Simulation summary

r²SCAN+rVV10 gives PdSbSe4 (space group C2/m) a volume-normalized absorption cross section of a small nanosphere in water (400–700 nm) of 13 μm²/μm³ and a volume-normalized absorption cross section of a small nanosphere in water (700–1350 nm) of 4.8 μm²/μm³.

r²SCAN gives HfFe2P2 (space group I4/mmm) a volume-normalized absorption cross section of a small nanosphere in water (400–700 nm) of 14 μm²/μm³ and a volume-normalized absorption cross section of a small nanosphere in water (700–1350 nm) of 6.3 μm²/μm³.

r²SCAN predicts that YbAg2Si2 (space group I4/mmm) has a volume-normalized absorption cross section of a small nanosphere in water (400–700 nm) of 18 μm²/μm³ and a volume-normalized absorption cross section of a small nanosphere in water (700–1350 nm) of 9.5 μm²/μm³.

r²SCAN gives Zr4ZnSnC2 (space group P-6m2) a volume-normalized absorption cross section of a small nanosphere in water (400–700 nm) of 16 μm²/μm³ and a volume-normalized absorption cross section of a small nanosphere in water (700–1350 nm) of 6.4 μm²/μm³.

r²SCAN gives La2PdCu3Al4 (space group P-4m2) a volume-normalized absorption cross section of a small nanosphere in water (400–700 nm) of 25 μm²/μm³ and a volume-normalized absorption cross section of a small nanosphere in water (700–1350 nm) of 5.4 μm²/μm³.

r²SCAN predicts that Hf3PdAl3Ge2 (space group P-62m) has a volume-normalized absorption cross section of a small nanosphere in water (400–700 nm) of 12 μm²/μm³ and a volume-normalized absorption cross section of a small nanosphere in water (700–1350 nm) of 4.8 μm²/μm³.

r²SCAN predicts that Nb2Co3Ni3 (space group Pmmm) has a volume-normalized absorption cross section of a small nanosphere in water (400–700 nm) of 6.7 μm²/μm³ and a volume-normalized absorption cross section of a small nanosphere in water (700–1350 nm) of 1.9 μm²/μm³.

r²SCAN predicts that Zr2FeZn (space group P4/mmm) has a volume-normalized absorption cross section of a small nanosphere in water (400–700 nm) of 13 μm²/μm³ and a volume-normalized absorption cross section of a small nanosphere in water (700–1350 nm) of 5.7 μm²/μm³.

r²SCAN predicts that YZrAs2 (space group R-3m) has a volume-normalized absorption cross section of a small nanosphere in water (400–700 nm) of 13 μm²/μm³ and a volume-normalized absorption cross section of a small nanosphere in water (700–1350 nm) of 12 μm²/μm³.

r²SCAN predicts that Ti5GeSb2 (space group I4/mcm) has a volume-normalized absorption cross section of a small nanosphere in water (400–700 nm) of 15 μm²/μm³ and a volume-normalized absorption cross section of a small nanosphere in water (700–1350 nm) of 6.1 μm²/μm³.

r²SCAN gives Au8Zn2Sn (space group C2/m) a volume-normalized absorption cross section of a small nanosphere in water (400–700 nm) of 21 μm²/μm³ and a volume-normalized absorption cross section of a small nanosphere in water (700–1350 nm) of 3.3 μm²/μm³.

r²SCAN+rVV10 predicts that Ra3In2Bi4 (space group C2/m) has a volume-normalized absorption cross section of a small nanosphere in water (400–700 nm) of 12 μm²/μm³ and a volume-normalized absorption cross section of a small nanosphere in water (700–1350 nm) of 4.0 μm²/μm³.

r²SCAN predicts that ScPdZnGa (space group F-43m) has a volume-normalized absorption cross section of a small nanosphere in water (400–700 nm) of 19 μm²/μm³ and a volume-normalized absorption cross section of a small nanosphere in water (700–1350 nm) of 6.8 μm²/μm³.

r²SCAN gives IrPdZnIn (space group Pmmm) a volume-normalized absorption cross section of a small nanosphere in water (400–700 nm) of 18 μm²/μm³ and a volume-normalized absorption cross section of a small nanosphere in water (700–1350 nm) of 6.2 μm²/μm³.

r²SCAN+rVV10 predicts that HgSbAs (space group P3m1) has a volume-normalized absorption cross section of a small nanosphere in water (400–700 nm) of 9.1 μm²/μm³ and a volume-normalized absorption cross section of a small nanosphere in water (700–1350 nm) of 4.3 μm²/μm³.

r²SCAN+rVV10 gives Ag3Te2S (space group Cmcm) a volume-normalized absorption cross section of a small nanosphere in water (400–700 nm) of 13 μm²/μm³ and a volume-normalized absorption cross section of a small nanosphere in water (700–1350 nm) of 16 μm²/μm³.